First-principles data

- ordered Zr0.5Ti0.5Fe in P4/mmm: DFT-r2SCAN interband ε2 (3 eV) 18, interband ε2 (5 eV) 9.1